* Cd3HgSe2S2 [Pm]: DFT-PBE volume 28 Å³ per atom
* orthorhombic HfZrN [Cmmm, No. 65]: DFT-r2SCAN formation energy -1.4 eV per atom
* monoclinic ordered Hf0.25Zr0.25Ti0.5Si2 [Cm, No. 8]: MACE-MPA-0 (machine-learned potential) bulk modulus 145 GPa
* tetragonal ordered In0.8Al0.2P0.8Sb0.2 [I-4, No. 82]: PBE0@PBE calculated band gap 2.2 eV
* orthorhombic ordered Al0.5Ga0.5P0.75As0.25 [Amm2, No. 38]: DFT-PBEsol volume 21 Å³ per atom
* ordered NiGaS2Br0.5Cl1.5, two-dimensional (2D) nanosheet: DFT-PBEsol (remark: doubtful) spin polarisation near the Fermi level 3.34 %
* tetragonal Ta2Ti2PN3 [I4/mmm, No. 139]: SevenNet-0 (machine-learned potential) formation energy -1.1 eV per atom
* rhombohedral Nb2CAl [R-3m, No. 166]: MS2 density of states within about 0.4 eV of the Fermi level 0.544 states/eV per atom
* tetragonal ordered Cd0.5Zn0.5O [P-4m2, No. 115]: DFT-PBE (remark: doubtful) shear modulus (Hill average) 26.56 GPa, Young's modulus (Hill average) 73.70 GPa, elastic constant C11 157.7 GPa, elastic constant C12 64.28 GPa, elastic constant C13 100.7 GPa, elastic constant C33 134.1 GPa
* half-Heusler MnPtSb(110) surface, 10.9 Å thin film: DFT-PBE work function 4.5 eV
* cubic NaLiSe [F-43m, No. 216]: AM05 bulk modulus 28 GPa
* Sn2S3Te [P3m1], neutral Sn vacancy (next to 6 S), 24-atom cell: LAK (remark: doubtful: the cell, or its vacuum, may be too small for this result) density of states within about 0.4 eV of the Fermi level 0.218 states/eV per atom